Au2GaTe3 [#9] was studied in LDA (remark: doubtful: it includes the strain energy of another functional's geometry), where its formation enthalpy equals 0.05 eV atom⁻¹.

Within HSE06, ScNbCo4 [#216] (remark: doubtful: it includes the strain energy of another functional's geometry) is found to have a formation enthalpy of 0.33 eV atom⁻¹.

Within PBEsol, Mg4Sn3 [#71] is found to have a lowest zone-center optical phonon frequency (negative if imaginary) of 40.59 cm⁻¹.

Within PBE0, CaC2 [#139] (biaxially strained by -1.2% in the (110) plane) is found to have a computed bandgap energy of 3.01 eV.